* CH3CO/W(110) adsorption system: rev-vdW-DF2 net charge of the adsorbed species by Bader analysis -1.21 e, ΔΦ upon adsorption (1 adsorbate per 1.14 nm²) -0.26 eV, highest unscaled harmonic adsorbate frequency ω_max 2995 cm⁻¹
* SiH4/r-GeO2(110) (clean), molecularly adsorbed at 0.93 per nm²: r2SCAN+rVV10 (remark: at best metastable, as a reacted form is lower in r2SCAN+rVV10) net charge of the adsorbed species by Bader partitioning 0.11 e, adsorbate-induced shift of the vacuum level -0.67 eV
* gaseous ZnCl(dmp), name: chloro(3-dimethylaminopropyl)zinc: ωB97M-V without VV10//ωB97X-D3(BJ) net dipole moment 4.84 D
* CaF2 [Fm-3m, #225], P incorporated on the Ca sublattice: HSE06 (remark: the host's gap may be too narrow) (−/2−) thermodynamic transition level above the valence band edge 6.83 eV, (−/2−) thermodynamic transition level below the conduction band edge 2.61 eV, (2−/4−) thermodynamic transition level above the valence band edge 7.91 eV, (2−/4−) thermodynamic transition level below the conduction band edge 1.54 eV
* clean AlN(10-10) surface, surface N atom (bonded to H and 3 Al; level with the adsorbate-free surface's top heavy atom) beside reacted HBr (split into Br (on Al) and H (on N)), surface coverage 1.08 nm⁻²: r2SCAN+rVV10 (remark: other products may be lower) interatomic distance between bonded N and H atoms 1.02 Å, smallest bonded N–Al distance 1.88 Å, max. N-Al bond distance 1.91 Å
* polar orthorhombic (Pca21) HfO2 with Sr on 3.12% of the cation sites and compensating vacancies on 1.56% of the O sites, (001) film at 0% biaxial strain, one quasi-random Hf31SrO63 cell, single domain, axis 1 the long one and 3 along the polarization as counted from fluorite: PBEsol (remark: not checked against measurements) piezoelectric strain coefficient d33,f of a clamped thin film, normal to the film plane -3.55 pm/V
* H at the Σ5 (310)[001] symmetric tilt grain boundary in fcc Cu, interstitial, 2.47 solute atoms per nm²: r2SCAN minimum H-Cu distance 1.78 Å, Bader partial charge on the H solute -0.29 e, expansion normal to the boundary relative to the clean boundary 0.06 Å
* formation of cyclo[C(CH2CH3)(SiH2)CHCHCHCH]* and H* from cyclo[C(CH2CH3)(SiH3)CHCHCHCH]* on the NiSi(111) facet with Ni/Si termination: optB88-vdW//rev-vdW-DF2 (remark: not checked against measurements) reaction energy with each species adsorbed separately -0.78 eV